First-principles data

formula & space group & functional & bulk elastic modulus [GPa] \\
\hline
In$_{4}$Se$_{2}$S & Pnnm & r2SCAN+rVV10 & 35 \\
Ti$_{2}$Al$_{2}$BiY$_{2}$RbO$_{12}$ & Cm & r2SCAN & 150 \\